r2SCAN gives Al substituting for Ta at the (11-21) twin boundary in WC-type TaN (most stable site, one solute atom per 0.66 nm²) a r_min(Al–N) measured from the solute of 1.97 Å, a Bader partial charge of the Al impurity atom of 2.04 e, an on-site moment of the Al solute by Hirshfeld population analysis of 0.00 μB and a Voronoi cell volume of the Al solute of 12.0 Å³.
optB88-vdW on rev-vdW-DF2 geometries predicts that an ordered monolayer of the phosphonic acid C18H39O3P (R-PO(OH)2 → RPO3H* + H*, R = octadecyl, H* on a surface anion) on bare (10-10) surface of GaN (remark: not checked against measurements; a small difference, which magnifies errors; at one density or more, protons moved, so the layer isn't quite the equation's product) has an incremental reaction energy per added molecule (2.43 → 3.04 nm⁻², negative if exothermic) of -7.7 eV and an incremental reaction energy per added molecule (3.04 → 4.06 nm⁻², negative if exothermic) of -3.9 eV.
HSE06 gives Ga on Al's site next to Ge on Al's site in α-Al2O3 [R-3c] (charge 0, spin 1/2, about C3 symmetry, nucleus: Al with 6 O at 1.84 to 1.98 Å, 2.85 Å from the atom with the most spin, mean of 3 alike) (remark: this charge is never the stable one) a quadrupole coupling constant CQ(²⁷Al) of 2.17 MHz, a quadrupolar asymmetry parameter ηQ of 0.33, a ∫(ρ↑ − ρ↓) dV over the atom's Voronoi cell of -0.001 electrons and a p-orbital spin population in the atom's PAW sphere of -0.001 electrons.
r2SCAN ΔSCF on r2SCAN+rVV10 geometries predicts that an O atom (in Cl3HMoO2; bonded to H, O and Mo; donating an H bond to O) of the adsorbed product of the step O-MoCl4* + H2O2 → O-MoCl3(OOH)* + HCl (earlier: MoCl5 binds at O-H and loses Cl as HCl) on α-cristobalite SiO2 (101) with silanol number αOH = 4.9 nm⁻² (single silanols) (at a coverage of 0.61/nm²) (remark: not checked against measurements; the product may have lower forms; less sure, as electrons probably drifted into a level that the hole pulls down) has a ΔEB(O 1s) relative to gas-phase H2O2 (O bonded to H and O) of -0.61 eV and a final-state screening contribution to the O 1s XPS shift with respect to O bonded to H and O in gas-phase H2O2 of -2.56 eV.
binary-encounter-Bethe (BEB) theory on G0W0 levels//ωB97X-D3(BJ) predicts that gaseous SbClBr (name: bromochloroantimony) (remark: not checked against measurements) has an electron energy at the ionization cross section maximum of 58 eV.
RPBE on rescaled r2SCAN geometries gives Br bound to the Si vacancy in TiSi [Pnma, no. 62] (remark: not checked against measurements; the lowest interstitial has a host atom off its site, which may take a high barrier to reach; in the undisturbed crystal it would dissolve less, bind to vacancies more strongly and perhaps move faster; the small cell strains the interstitial, raising its energy) a log10 of the vacancy concentration per host atom required to trap 50% of the Br at 100 °C of -79.0, a log10 of the vacancy concentration per host atom required to trap 50% of the Br at 400 °C of -43.7 and a log10 of the vacancy concentration per host atom required to trap 50% of the Br at 800 °C of -27.3.
r2SCAN ΔSCF predicts that a Ta-on-W substitution complexed with a Cl-on-Se substitution (Ta_{W}–Cl_{Se}) in 2H-WSe2 [P6_3/mmc, no. 194] (2H polytype, at the measured lattice, charge 0, atom: Cl with 2 W at 2.47 Å and 1 Ta at 2.50 Å, part of the defect) (remark: such values missed their lab check, which had only other elements) has a Cl 2p BE shift referenced to the chlorine-on-selenium defect with charge +1 of -0.51 eV, an initial-state Cl 2p binding-energy shift with respect to the Cl_Se defect with charge +1 of -0.58 eV and a core-hole screening contribution to the Cl 2p binding-energy shift with respect to substitutional Cl_Se with charge +1 of 0.07 eV.
r2SCAN predicts that an O atom (bonded to 3 Ga; 2.70 Å from the defect) at interstitial H (charge -1; as H on metal; nearest metals Zn at 1.7 Å, Ga at 1.7 Å, Zn at 2.5 Å, Ga at 2.9 Å and Ga at 3.1 Å) in amorphous GaZnO_x (Ga/Zn = 5/1) (remark: not checked against measurements; a learned potential made the glass; usually not the lowest form at this charge; without the cell's charged background, about 0.2 eV higher per unit of positive charge; with the core hole its sign may differ) has a ΔEB(O 1s, initial state) with respect to the pristine-film O average of -0.04 eV and an O 1s binding energy shift without final-state effects, relative to the same atom in the absence of the defect of 0.29 eV.
r2SCAN predicts that a Si vacancy near the Si3N4/Si(001) interface (9.3 Å into the Si from interface 1, at a site bonded to 4 Si) (remark: one site in one model; one charge is only metastable; the defect moves or rebonds away from this site; the carrier is trapped on other atoms nearby; the same calculation in HSE06 missed its lab check) has a defect level (-1/-2) above EV of silicon of 0.79 eV.
r2SCAN+rVV10 gives the etch step (*Ge)2GeI2 → the surface without it + GeI2(g) (GeI2 leaving; once the site has reacted with 1 HI) on Ge(100)-(2×1), with one H on each dimer atom (1.28 nm² cell) (remark: its k-points omit Γ, so the gap may be too wide) a calculated initial thin-slab band gap including surface states of 1.49 eV and a calculated electronic band gap of the thin slab model at the end of the step, including surface states, with any evolved gas removed of 0.47 eV.
LAK on r2SCAN geometries gives GaSb:Ge (F-43m, [Ge] = 1.1×10²¹ cm⁻³, 6.25% of the Ga sublattice) (periodically repeated neutral impurity, at the pure host's r2SCAN+rVV10 lattice constants, SOC not included) (remark: not checked against measurements) a calculated band gap Eg of the undoped host of 0.754 eV.
r2SCAN+rVV10 gives a gain peak (mostly the symmetric C-H stretch of CH3 bonded to N) in the infrared difference spectrum (after less before, reacting groups only, field normal to the surface, 20 cm-1 line width) of the step SiMe3(NMe2) → SiMe3* + NMe2* on bare (0001) surface of hexagonal La2O3 (cell covering 1.2 square nanometres) (remark: such values missed their lab check in r2SCAN+rVV10; the product may have lower forms) a harmonic frequency of 2907 cm⁻¹.
r2SCAN+rVV10 gives an isolated Mn adatom at the A-type step (square microfacet) of Mg(0001) (remark: the adatom is metastable, as it's lower once it enters or rearranges the surface) a nearest-neighbour distance to Mg at the foot of the step of 2.87 Å and a magnitude of the Hirshfeld spin moment at the step's foot of 4.77 μB.
r2SCAN-D4//ωB97X-D3(BJ) predicts that the product complex of the gas-phase ligand exchange Cu(dmap)2 + SiH2I2 → Cu(dmap)I + SiH2IOCH(CH2N(CH3)2)(CH3) (doublet; dmap: 1-dimethylamino-2-propoxide) (remark: not checked against measurements) has a H_rel (298 K, separated reactants as zero) of -143.8 kJ/mol.
r2SCAN ΔSCF gives a Ta-on-Hf substitution complexed with a Si-on-Hf substitution (Ta_{Hf}–Si_{Hf}) in ZrHfO4 [Pc, no. 7] (polar orthorhombic phase, Hf and Zr in alternate (001) planes, charge +1, atom: Si with 4 O at 1.65 to 1.70 Å, part of the defect) (remark: such values missed their lab check; the frozen core may make Si's shifts 10 to 20% too large) a Si 2p BE shift referenced to the silicon-on-hafnium defect with charge 0 of -0.05 eV, an initial-state Si 2p binding-energy shift with respect to the Si_Hf defect with charge 0 of 0.04 eV and a core-hole screening contribution to the Si 2p binding-energy shift with respect to substitutional Si_Hf with charge 0 of -0.09 eV.
PBEsol predicts that a Na-on-C substitution (Na_{C}) in 4H-SiC [P6_3mc, no. 186] (4H, hexagonal C site, q=+2, 1 unpaired e⁻, Na displaced into a vacancy–interstitial pair-like geometry) (remark: from a small supercell, whose images affect the defect strongly) has a minimum sodium–silicon separation within the combined coordination environment of Na and its starting site of 2.29 Å, an interatomic distance from Na to each of its 2nd to 3rd nearest Si among the neighbours of Na and of its original site of 2.40 Å, a sodium–carbon separation (2 closest C atoms neighbouring Na or its initial position) of 2.42 Å, an interatomic distance between Na and the 3rd through 4th nearest of the carbon atoms neighboring it or its unrelaxed position of 2.44 Å and a Na–Si distance (4th nearest Si among the neighbors of Na and of its original site) of 2.99 Å.
rev-vdW-DF2 gives outward boron transport at the (110)-oriented niobium surface (1.6 B/nm², most stable site at 2.15–4.3 Å depth → most stable site at depth ≤ 2.15 Å) (remark: not checked against measurements) a zero-point-exclusive overall barrier height of 1.16 eV, a zero-point energy (ZPE) contribution to the activation barrier of -0.03 eV and a kinetic prefactor (300 °C) of 8.4e+12 s⁻¹.
HSE06 gives a Ge dangling bond (backed by two Si and one Ge) near the interface of SiO2 on relaxed Si0.5Ge0.5(001) (1.4 Å into the Si0.5Ge0.5 from interface 1, total charge 0, reaction: Ge• + H2O → Ge-OH + H) (remark: one path at one site in one model; the released atom ends up bonded, not free; not checked against measurements) a forward activation energy of 1.64 eV, an Ea,rev of 0.82 eV and a ΔE_rxn of 0.82 eV.
HSE06 at r2SCAN's lattice predicts that a missing Y atom complexed with a N-on-O substitution (v_{Y}–N_{O}) in cubic Y2O3 [Ia-3, no. 206] (charge +1, C1 symmetry, local vibrational mode: the highest of 3 found about its light atoms) (remark: its lab check passed, but had no case like this; the defect has a further local mode, which wasn't calculated) has a harmonic vibrational frequency of 1126 cm⁻¹.
r2SCAN+rVV10 gives initially bare Au(111), after adsorbing 27.5 O per nm² (0.87 nm² cell) (remark: a rebuilt layer, which a real surface needn't reach) a Q_Bader (mean, before modification) of surface Au that ends up bonded to 4 added O of -0.03 e, a q_Au from Bader analysis, averaged over surface Au with 4 bonded added O, after modification of 1.14 e, a mean Au–Au back-bond length before modification, for back bonds that stay intact, surface Au bonded to 4 of the added O of 2.904 Å and an average backbond length to Au after the modification for surface Au bound to 4 of the added O (intact backbonds only) of 3.236 Å.
ωB97M-V/C-PCM//B3LYP-D4 gives the aqueous cleavage of the Ga-O bond of Ga(OH)2(H2O)-OGa(OH)2(H2O) (a cluster model of Ga2O3) by H2O2 (keeping its O-O bond) (3 further explicit waters, etchant at 1 mol/L, a path on which the metal first binds the new group) (remark: this method missed its lab check; includes the metal's uptake of water; the metal may hold too few waters; forms with a further bridge, which can be much lower, were left out) a free-energy difference at 25 °C (first intermediate, with the bond intact and a non-water entering group attached to the metal, minus separated reactants) of -6.8 kJ/mol.
optB88-vdW//rev-vdW-DF2 gives Mo(CH2CHCHCH2)3* → Mo(CH2CHCHCH2)2(CH2CHCCH2)* + H* on Mo(110) precovered with 9.1 NH/nm² (1.75 nm² of surface per periodic cell) (remark: the same calculation in rev-vdW-DF2 missed its lab check on clean surfaces' barriers; the layer has a lower arrangement that the search missed; it binds differently on the clean surface) a change in transition-state energy from the clean surface, with both energies relative to the gas of 4.44 eV.
LC-ωPBE-D3(BJ)/SMD//B3LYP-D4 predicts that the attack of aqueous F⁻, accompanied by NH4⁺, on SiO2 (modeled by the Si(OSiH3)2(OH)-OH cluster) with rupture of the Si–O bond (with 3 extra water molecules treated explicitly, 1 mol L⁻¹ preassembled etchant, via an associative pathway) (remark: this method missed its lab check; the change with temperature is unreliable) has a log10 k (Eyring, per bond, k in s⁻¹, 80 °C, 1 M preassociated etchant) of 1.2.
r2SCAN gives a Zn atom (bonded to 4 O; 2.98 Å from the defect) at interstitial H (charge +1; as a hydroxyl; nearest metals Zn at 2.3 Å, Zn at 2.4 Å, Ga at 2.5 Å, Zn at 2.8 Å and Zn at 3.0 Å) in amorphous GaZnO_x (Ga/Zn = 1/2) (remark: such values missed their lab check; a learned potential made the glass; the sign means little, as η is near 1) a ⁶⁷Zn C_Q of 26.0 MHz and a ηQ of 0.90.
PBEsol gives tin at the Σ5 (210)[001] symmetric tilt grain boundary in bcc tungsten (Γ = 1/0.90 atoms/nm²) (remark: only its sign in r2SCAN was checked against measurements) a Rice-Wang ΔW_sep per solute, no solute migration to a better surface site after cleavage (< 0 embrittling) of -1.71 eV.
r2SCAN with semicore states predicts that a Ga atom (bonded to 4 O at 1.81 to 1.87 Å) (the 2nd highest in coupling of 3 such) in amorphous GaZnO_x (Ga/Zn = 1/1) (quenched sample no. 8, free of defects) (remark: such values missed their lab check; a learned potential made the glass) has a C_Q(⁷¹Ga) of 11.3 MHz.
harmonic transition-state theory on r2SCAN+rVV10//rev-vdW-DF2 gives the elementary step *HN(CH3)2 → *N(CH3)2 + *H on the Ni/Si-terminated (010) facet of NiSi in the cell setting with b < a < c (remark: the same calculation in rev-vdW-DF2 missed its lab check on barriers) a log10 of the forward rate constant in s⁻¹ at 200 °C of 8.4, a log10 of the forward rate constant in s⁻¹ at 300 °C of 9.2, a log10 of the forward rate constant in s⁻¹ at 400 °C of 9.8, a base-10 logarithm of the per-site reverse rate constant in s⁻¹ at 300 °C and unit coverages of 5.7 and a log10 of the reactive uptake coefficient per gas-surface collision at T = 300 °C of 0.0.
r2SCAN+rVV10//rev-vdW-DF2 predicts that the reaction SiH3N(CH3)2* → N(CH3)2* + SiH3* on Si-terminated TaSi2(10-12) precovered with 7.9 CH3O per nm² (1.53 nm² cell) (remark: the same calculation in rev-vdW-DF2 missed its lab check on clean surfaces' barriers; the layer has a lower arrangement that the search missed; the surface itself rearranges; counts from the reactant's rearranged layer; the top may be too high, as its layer is in a higher form than the reactant's; the search may have missed a lower arrangement of the layer; may include a further rebuilding of the surface; only an estimate, as no saddle converged; it binds differently on the clean surface) has a change in transition-state energy from the clean surface, with both energies relative to the gas of 2.19 eV.
LAK on r2SCAN geometries predicts that an In atom (bonded to 5 O; 3.86 Å from the defect) at interstitial H (charge +1; as a hydroxyl; nearest metals Zn at 2.4 Å, Zn at 2.4 Å, Zn at 2.6 Å, Ga at 2.8 Å and Zn at 2.8 Å) in amorphous 1:3:6 indium-gallium-zinc oxide (remark: such values missed their lab check, which had only other elements; a learned potential made the glass; includes a lasting rearrangement of the glass) has a ¹¹⁵In quadrupole coupling C_Q (eQV_zz/h) of 313 MHz.
RPBE gives diffusion of the Au_{Pt}-v_{Pt} complex in Pt [Fm-3m, no. 225] (path: the lowest for long-range travel) (remark: a rival form or path lies close; the same calculation in PBEsol missed its lab check) a lowest principal value of the elastic dipole difference, saddle point minus orientation-averaged ground state (positive = expansive) of -0.3 eV, a ΔP2 (ΔP1 ≤ ΔP2 ≤ ΔP3), principal values of the saddle-point elastic dipole minus the orientation-averaged ground-state dipole, positive = expansive of 3.1 eV and a max. principal value of the migration dipole tensor, transition state minus orientational average of the ground state (> 0 for expansion) of 9.2 eV.
r2SCAN gives H-decorated O vacancy near the interface of amorphous Al2O3 on amorphous SiO2 (2.1 angstroms inside the Al2O3 (amorphous) from interface 1) (remark: one site in one model; an unsure charge correction; a lower structure may be missing; not checked against measurements) a H binding energy relative to interstitial H 2.1 Å into a-Al2O3, positive if bound, EF at midgap of a-Al2O3 of 1.10 eV.
r2SCAN+rVV10 on rescaled r2SCAN geometries gives I bound to the C vacancy in TiC [Fm-3m, no. 225] (remark: not checked against measurements; the small cell strains the interstitial, raising its energy; the small cell strains the trapped impurity, raising its energy) a log10 of the vacancy concentration per host atom required to trap 50% of the I at 100 °C of -54.7, a log10 of the vacancy concentration per host atom required to trap 50% of the I at 400 °C of -29.8 and a log10 of the vacancy concentration per host atom required to trap 50% of the I at 800 °C of -18.3.